Computed values

Within DFT (r2SCAN), Hg2MgSeTe2 (space group Cm, monoclinic) is found to have a me* of 0.05 m_e.
Mo4S2Te3Se3 (space group Pm, monoclinic) was studied in rev-vdW-DF2, where its me* equals 0.63 m_e.
Within DFT (PBEsol), SnLa2BaO6 (space group P2_1/c, monoclinic) is found to have a me* of 0.48 m_e.
CdPb4S3Se2 (space group R3m, rhombohedral) was studied in r2SCAN+rVV10+SOC (remark: doubtful), where its me* equals 0.13 m_e.
ZrCaAsPO8 (space group Cm, monoclinic) was studied in hybrid DFT (HSE06), where its me* equals 1.18 m_e.
WMo2S4Te2 (space group Cm) was studied in HISS+SOC, where its me* equals 0.51 m_e.
CsAsH2 (space group Cm, monoclinic) was studied in hybrid DFT (HSE06), where its me* equals 0.46 m_e.
Within DFT (r2SCAN), Ba4SiGeTe8 (space group Pm) (remark: doubtful: two programs disagree under PBEsol) is found to have a me* of 0.67 m_e.